Computed values

HSE06-D3(BJ) on r2SCAN+rVV10 geometries run on a parallel bilayer of WS2 in AbA AbA stacking, under a vertical pressure of 8 GPa, sites lettered from the bottom, anions in capitals (remark: not checked against measurements; sensitive to the layer spacing, which this method didn't relax) finished: relative enthalpy ΔH with respect to AbA BcB stacking = 377.62 meV per unit cell
rev-vdW-DF2 run on R-stacked bilayer MoS2 halfway between the AbA BcB and AbA CaC stackings, under a normal load of 4 GPa, stacking sequence read from the bottom, uppercase = anion (remark: not checked against measurements; sensitive to the choice of valence shells) finished: relative enthalpy ΔH with respect to AbA BcB stacking = 39.53 meV per unit cell, perpendicular distance between facing atomic planes of neighbouring layers = 2.801 Å
optB86b-vdW run on parallel bilayer of H-MoTe2 in AbA AbA stacking, under a normal load of 2 GPa, stacking sequence read from the bottom, uppercase = anion (remark: not checked against measurements; sensitive to the choice of valence shells) finished: relative enthalpy ΔH with respect to AbA BcB stacking = 184.57 meV per unit cell, perpendicular distance between facing atomic planes of neighbouring layers = 3.887 Å
optB86b-vdW run on R-stacked bilayer MoSe2 halfway between the AbA BcB and AbA CaC stackings, under a normal load of 4 GPa, stacking sequence read from the bottom, uppercase = anion (remark: not checked against measurements; sensitive to the choice of valence shells) finished: relative enthalpy ΔH with respect to AbA BcB stacking = 42.81 meV per unit cell, perpendicular distance between facing atomic planes of neighbouring layers = 2.930 Å
DFT-LDA run on R-stacked bilayer WSe2 halfway between the AbA BcB and AbA CaC stackings, under a normal load of 0.5 GPa, stacking sequence read from the bottom, uppercase = anion (remark: not checked against measurements) finished: relative enthalpy ΔH with respect to AbA BcB stacking = 22.56 meV per unit cell, perpendicular distance between facing atomic planes of neighbouring layers = 3.152 Å